First-principles data

formula	functional	remark	log10 of the high-pressure-limit rate constant in s⁻¹ at 200 °C	log10 of the high-pressure-limit rate constant in s⁻¹ at 300 °C	log10 of the high-pressure-limit rate constant in s⁻¹ at 400 °C
gas-phase reaction SiH2Br2 → SiHBr + HBr	transition-state theory on PBE0-D3(BJ)//ωB97M-V	not checked against measurements; the saddle lies below the separated products	-14.1	-9.1	-5.6
the gas-phase reaction Hf(OMe)4 → HfH(OMe)3 + HCHO	transition-state theory on CCSD(T)//PBE0-D3(BJ)	not checked against measurements; the saddle lies below the separated products	-12.2	-7.5	-4.2